Calculated properties

TASK on r2SCAN geometries predicts that GaAs (F-43m) with Hg replacing 3.12% of the Ga atoms (6.9×10²⁰ cm⁻³) (periodic array of neutral dopants, at the undoped r2SCAN lattice, no spin-orbit coupling) (remark: not checked against measurements) has an rms hole–defect scattering matrix element of the dopant multiplied by supercell volume Ω, for q = 0.55 Å⁻¹ at 0.27 eV from the valence band maximum of 120 eV Å³. LAK on r2SCAN geometries predicts that AlSb (F-43m) with Ge replacing 3.12% of the Sb atoms (5.4×10²⁰ cm⁻³) (periodic array of neutral dopants, at the undoped r2SCAN+rVV10 lattice, no spin-orbit coupling) (remark: not checked against measurements) has an rms hole–defect scattering matrix element of the dopant multiplied by supercell volume Ω, for q = 0.51 Å⁻¹ at 0.21 eV from the valence band maximum of 39 eV Å³. HSE06 on r2SCAN geometries gives CdTe (F-43m) with P replacing 3.12% of the Te atoms (4.5×10²⁰ cm⁻³) (periodic array of neutral dopants, at the undoped r2SCAN+rVV10 lattice, no spin-orbit coupling) (remark: not checked against measurements) an rms hole–defect scattering matrix element of the dopant multiplied by supercell volume Ω, for q = 0.48 Å⁻¹ at 0.18 eV from the valence band maximum of 48 eV Å³. r²SCAN predicts that InAlP2 in the P-4m2 structure with 12.5% Mg occupancy of the In sublattice (1.4×10²¹ cm⁻³) (ordered alloy, periodic array of neutral dopants, at the undoped r2SCAN lattice, no spin-orbit coupling) (remark: not checked against measurements) has an rms hole–defect scattering matrix element of the dopant multiplied by supercell volume Ω, for q = 0.78 Å⁻¹ at 0.21 eV from the valence band maximum of 33 eV Å³. HSE06 on r2SCAN geometries gives P-doped ZnTe (F-43m, 6.25% of Te sites substituted, 1.1×10²¹ cm⁻³) (periodic array of neutral dopants, at the undoped r2SCAN+rVV10 lattice, no spin-orbit coupling) (remark: not checked against measurements) an rms hole–defect scattering matrix element of the dopant multiplied by supercell volume Ω, for q = 0.73 Å⁻¹ at 0.23 eV from the valence band maximum of 30 eV Å³. r²SCAN predicts that Si-doped BAs (F-43m, 6.25% of As sites substituted, 2.3×10²¹ cm⁻³) (periodic array of neutral dopants, at the undoped r2SCAN lattice, no spin-orbit coupling) (remark: not checked against measurements) has an rms hole–defect scattering matrix element of the dopant multiplied by supercell volume Ω, for q = 0.93 Å⁻¹ at 0.52 eV from the valence band maximum of 57 eV Å³. r²SCAN predicts that Sb-doped ZnTe (F-43m, 6.25% of Te sites substituted, 1.1×10²¹ cm⁻³) (periodic array of neutral dopants, at the undoped r2SCAN+rVV10 lattice, no spin-orbit coupling) (remark: not checked against measurements) has an rms hole–defect scattering matrix element of the dopant multiplied by supercell volume Ω, for q = 0.73 Å⁻¹ at 0.23 eV from the valence band maximum of 150 eV Å³. r²SCAN gives CdTe (F-43m) with N replacing 1.56% of the Te atoms (2.3×10²⁰ cm⁻³) (periodic array of neutral dopants, at the undoped r2SCAN+rVV10 lattice, no spin-orbit coupling) (remark: not checked against measurements) an rms hole–defect scattering matrix element of the dopant multiplied by supercell volume Ω, for q = 0.42 Å⁻¹ at 0.12 eV from the valence band maximum of 9 eV Å³. LAK on r2SCAN geometries gives AlSb (F-43m) with Be on 6.25% of the Al sites (1.1×10²¹ cm⁻³) (periodic array of neutral dopants, at the undoped r2SCAN+rVV10 lattice, no spin-orbit coupling) (remark: not checked against measurements) an rms hole–defect scattering matrix element of the dopant multiplied by supercell volume Ω, for q = 0.72 Å⁻¹ at 0.22 eV from the valence band maximum of 39 eV Å³. LAK on r2SCAN geometries predicts that Si3Ge (P-4m2) with Ga on 0.694% of the Si sites (2.5×10²⁰ cm⁻³) (ordered alloy, periodic array of neutral dopants, site beside 2 Si and 2 Ge, at the undoped r2SCAN lattice, site symmetry mm2, no spin-orbit coupling) (remark: not checked against measurements; another form is close in energy, and other methods may prefer it) has an rms hole–defect scattering matrix element of the dopant multiplied by supercell volume Ω, for q = 0.40 Å⁻¹ at 0.08 eV from the valence band maximum of 220 eV Å³. LAK on r2SCAN geometries predicts that InAs (F-43m) with Ca on 3.12% of the In sites (5.6×10²⁰ cm⁻³) (periodic array of neutral dopants, at the undoped r2SCAN+rVV10 lattice, no spin-orbit coupling) (remark: not checked against measurements) has an rms hole–defect scattering matrix element of the dopant multiplied by supercell volume Ω, for q = 0.52 Å⁻¹ at 0.24 eV from the valence band maximum of 41 eV Å³. r²SCAN predicts that heavily Mg-doped InAlP2 (P-4m2) with 6.25% substitution on the In sublattice (6.8×10²⁰ cm⁻³) (ordered alloy, periodic array of neutral dopants, at the undoped r2SCAN lattice, no spin-orbit coupling) (remark: not checked against measurements) has an rms hole–defect scattering matrix element of the dopant multiplied by supercell volume Ω, for q = 0.55 Å⁻¹ at 0.19 eV from the valence band maximum of 31 eV Å³.